Q: What does r2SCAN give for TaAl2Ge in I4/mmm?
A: The modulus of rigidity is 73 GPa and the Young modulus is 187 GPa.

Q: What does r2SCAN give for Cd2OSe(102) in I-42d?
A: The E_surf is 0.51 J/m^2.

Q: What does HSE06 give for Zn5TeS6 in P42/mmc?
A: The computed energy band gap is 0.48 eV.

Task: estimate the r2SCAN result for Mn3CoN in Pm-3m.
Answer: atomic volume 12.1 A^3/atom

Q: What does r2SCAN give for Sc2Zr2GeS8 in C2/m?
A: The Debye average elastic wave velocity (vm) is 3.26 km s⁻¹, the highest acoustic velocity v_max over all propagation directions is 6.01 km s⁻¹, the slowest speed of sound in any crystal direction is 2.35 km s⁻¹, the acoustic impedance Z (polycrystal) is 16.7 MRayl and the amorphous limit of the lattice thermal conductivity at room temperature from the Cahill model is 0.70 W/mK.

Task: estimate the r2SCAN result for Y3Zn in Pnma.
Answer: calculated density 4.80 g/cm3, ΔE vs. competing phases 41 meV/atom, crystal binding energy relative to isolated atoms 3.62 eV atom⁻¹ and D(EF) 0.46 per eV per atom

Q: What does r2SCAN give for Nb2IrTe4 in C2/m?
A: The calculated density is 9.02 g/cm3, the crystal binding energy relative to isolated atoms is 4.53 eV atom⁻¹ and the D(EF) is 0.392 per eV per atom.

Task: estimate the r2SCAN+rVV10 result for HgZn38PtTe40 in Pm (remark: the magnetic order is undecided).
Answer: total magnetic moment per atom 0.00 μ_B/atom

Task: estimate the r2SCAN result for ReSiB in I4mm.
Answer: modulus of rigidity 206 GPa and Young modulus 498 GPa

Q: What does r2SCAN give for ScTi5N3 in C2/m?
A: The bulk elastic modulus is 199 GPa.

Q: What does HSE06 give for Rb2NbO3 in C2/m?
A: The computed direct band gap is 2.04 eV.

Q: What does r2SCAN give for Y4RhSe3(010) in Cmmm (remark: on the Y2RhSe side of (010), nearest to Rh)?
A: The r2SCAN N2(g) dissociative chemisorption barrier is 0.01 eV.

Q: What does HSE06 give for Hg3CdSe4 in Pmn21?
A: The computed energy band gap is 0.29 eV.

Task: estimate the HSE06 result for K2(SH)(SeH) in Pm.
Answer: total magnetic moment per atom 0.00 μ_B/atom

Q: What does r2SCAN+rVV10 give for K2SeS4 in C2?
A: The atomic volume is 31.4 A^3/atom.

Task: estimate the r2SCAN result for Er2Zr3Sn4 in P21/c (remark: 4f moments left out).
Answer: total magnetic moment per atom 0.00 μ_B/atom

Task: estimate the r2SCAN result for LiRh2O4 in Fd-3m.
Answer: maximum magnetic moment on an individual atom 0.28 μB, net magnetization 0.15 T, abs(P(EF)) 96 % and energy change from FM to the most stable non-FM ordering 11 meV per magnetic atom

Task: estimate the r2SCAN+rVV10 result for Rb22Zn5As10O(001) in P-1 (alternative slab cut) (remark: perhaps lowered by a distortion).
Answer: E_surf 0.21 J/m^2

Task: estimate the r2SCAN+rVV10 result for RaThO3 in Pm-3m.
Answer: bulk elastic modulus 122 GPa

Q: What does r2SCAN give for Ba2SnB6O6S6 in R-3?
A: The atomic volume is 20.4 A^3/atom.

Q: What does r2SCAN+rVV10 give for BaSi(BO3)2 in R-3?
A: The total magnetic moment per atom is 0.00 μ_B/atom.

Task: estimate the r2SCAN result for GaTaF6 in P1.
Answer: modulus of rigidity 6 GPa and Young modulus 16 GPa

Task: estimate the r2SCAN+rVV10 result for TeSe2 in P-3m1.
Answer: calculated density 5.76 g/cm3, ΔE vs. competing phases 12 meV/atom and crystal binding energy relative to isolated atoms 2.64 eV atom⁻¹

Task: estimate the r2SCAN+rVV10 result for MoAs23Te24Se23Br in P1.
Answer: maximum magnetic moment on an individual atom 1.99 μB, net magnetization 0.00 T and energy change from FM to the most stable non-FM ordering -11 meV per magnetic atom